DFT results

r²SCAN gives AuHfPt2 in Pmmn, no. 59 an interband ε2 (0.5 eV) of 17, an interband ε2 (0.75 eV) of 21, an interband ε2 (1 eV) of 20, an interband ε2 (1.25 eV) of 20, an interband ε2 (1.5 eV) of 21 and an interband ε2 (2 eV) of 20.

r²SCAN predicts that Ti2AuGa in P4/mmm has an interband ε2 (0.5 eV) of 41, an interband ε2 (0.75 eV) of 33, an interband ε2 (1 eV) of 30, an interband ε2 (1.25 eV) of 28, an interband ε2 (1.5 eV) of 24 and an interband ε2 (2 eV) of 17.

r²SCAN gives LaSi4Sr2 in Immm, no. 71 an interband ε2 (3 eV) of 13 and an interband ε2 (5 eV) of 6.6.

r²SCAN predicts that IrGe4 in Ccce has an interband ε2 (3 eV) of 23 and an interband ε2 (5 eV) of 14.

r²SCAN predicts that AlFe2W in P4/mmm, no. 123 has an interband ε2 (0.5 eV) of 34, an interband ε2 (0.75 eV) of 40, an interband ε2 (1 eV) of 45, an interband ε2 (1.25 eV) of 35, an interband ε2 (1.5 eV) of 29 and an interband ε2 (2 eV) of 18.

r²SCAN gives Cu4Pd5W in P4/mmm, no. 123 an interband ε2 (3 eV) of 14 and an interband ε2 (5 eV) of 6.3.

r²SCAN gives HfPt3Al in C2/m an interband ε2 (3 eV) of 13 and an interband ε2 (5 eV) of 12.

r²SCAN gives CoFeHfSn in F-43m, no. 216 an interband ε2 (3 eV) of 17 and an interband ε2 (5 eV) of 12.

r²SCAN gives Al5SrY4 in P4/mmm, no. 123 an interband ε2 (0.5 eV) of 28, an interband ε2 (0.75 eV) of 18, an interband ε2 (1 eV) of 22, an interband ε2 (1.25 eV) of 26, an interband ε2 (1.5 eV) of 36 and an interband ε2 (2 eV) of 26.

r²SCAN gives Ga7RhSr2 in P-4m2, no. 115 an interband ε2 (3 eV) of 14 and an interband ε2 (5 eV) of 7.7.

r²SCAN predicts that CoGeTh in Cmcm, no. 63 has an interband ε2 (3 eV) of 15 and an interband ε2 (5 eV) of 8.8.

r²SCAN gives Ag7InZn5 in Imm2, no. 44 an interband ε2 (0.5 eV) of 105, an interband ε2 (0.75 eV) of 67, an interband ε2 (1 eV) of 58, an interband ε2 (1.25 eV) of 46, an interband ε2 (1.5 eV) of 40 and an interband ε2 (2 eV) of 20.

r²SCAN predicts that C3In2Ti5 in R-3m, no. 166 has an interband ε2 (3 eV) of 15 and an interband ε2 (5 eV) of 11.

r²SCAN+rVV10 predicts that Ni3PdTe8 in C2/m has an interband ε2 (0.5 eV) of 32, an interband ε2 (0.75 eV) of 34, an interband ε2 (1 eV) of 27, an interband ε2 (1.25 eV) of 28, an interband ε2 (1.5 eV) of 26 and an interband ε2 (2 eV) of 17.

r²SCAN predicts that AuNi2Zr in I-4m2, no. 119 has an interband ε2 (0.5 eV) of 0.22, an interband ε2 (0.75 eV) of 4.6, an interband ε2 (1 eV) of 16, an interband ε2 (1.25 eV) of 19, an interband ε2 (1.5 eV) of 22 and an interband ε2 (2 eV) of 29.

r²SCAN+rVV10 predicts that PPt2Te2 in P63/mmc, no. 194 has an interband ε2 (0.5 eV) of 90, an interband ε2 (0.75 eV) of 78, an interband ε2 (1 eV) of 39, an interband ε2 (1.25 eV) of 24, an interband ε2 (1.5 eV) of 21 and an interband ε2 (2 eV) of 23.

r²SCAN predicts that AlBaCa2 in P4mm, no. 99 has an interband ε2 (3 eV) of 5.3 and an interband ε2 (5 eV) of 3.5.

r²SCAN predicts that Au5Zn2Ga2 in C2/m has an interband ε2 (0.5 eV) of 123, an interband ε2 (0.75 eV) of 68, an interband ε2 (1 eV) of 42, an interband ε2 (1.25 eV) of 30, an interband ε2 (1.5 eV) of 22 and an interband ε2 (2 eV) of 18.

r²SCAN gives Sr3Pd4Ga2 in C2/m an interband ε2 (0.5 eV) of 74, an interband ε2 (0.75 eV) of 44, an interband ε2 (1 eV) of 33, an interband ε2 (1.25 eV) of 19, an interband ε2 (1.5 eV) of 12 and an interband ε2 (2 eV) of 7.6.

r²SCAN+rVV10 predicts that Bi4LaPd4 in I4/m, no. 87 has an interband ε2 (3 eV) of 14 and an interband ε2 (5 eV) of 7.8.

r²SCAN gives NiIrZnGa in F-43m an interband ε2 (0.5 eV) of 46, an interband ε2 (0.75 eV) of 31, an interband ε2 (1 eV) of 22, an interband ε2 (1.25 eV) of 18, an interband ε2 (1.5 eV) of 17 and an interband ε2 (2 eV) of 17.

r²SCAN predicts that C2N3OTi6 in C2/m, no. 12 has an interband ε2 (3 eV) of 5.4 and an interband ε2 (5 eV) of 9.5.

r²SCAN+rVV10 predicts that AgSSeTeTlZr in P21/m, no. 11 has an interband ε2 (3 eV) of 10 and an interband ε2 (5 eV) of 11.

r²SCAN gives EuHg3 in P63/mmc, no. 194 an interband ε2 (0.5 eV) of 119, an interband ε2 (0.75 eV) of 68, an interband ε2 (1 eV) of 33, an interband ε2 (1.25 eV) of 18, an interband ε2 (1.5 eV) of 11 and an interband ε2 (2 eV) of 9.5.

r²SCAN predicts that V2CoIr2CuAl2 in P-4m2 has an interband ε2 (0.5 eV) of 13, an interband ε2 (0.75 eV) of 27, an interband ε2 (1 eV) of 39, an interband ε2 (1.25 eV) of 41, an interband ε2 (1.5 eV) of 28 and an interband ε2 (2 eV) of 15.

r²SCAN gives Ir5MnRh2 in I4/mmm, no. 139 an interband ε2 (3 eV) of 21 and an interband ε2 (5 eV) of 5.6.

r²SCAN gives AmCuOTe in P4/nmm, no. 129 an interband ε2 (3 eV) of 5.9 and an interband ε2 (5 eV) of 5.9.

r²SCAN predicts that Au8Ba3 in Immm, no. 71 has an interband ε2 (3 eV) of 6.7 and an interband ε2 (5 eV) of 6.0.

r²SCAN gives YIr2Ge2 in I4/mmm an interband ε2 (3 eV) of 12 and an interband ε2 (5 eV) of 10.

r²SCAN predicts that Au2In2Rb in C2/m, no. 12 has an interband ε2 (3 eV) of 7.6 and an interband ε2 (5 eV) of 3.5.

r²SCAN predicts that Ti3MoGa in Cmcm has an interband ε2 (3 eV) of 20 and an interband ε2 (5 eV) of 9.7.

r²SCAN gives AuInYb in P-62m, no. 189 an interband ε2 (3 eV) of 9.7 and an interband ε2 (5 eV) of 4.7.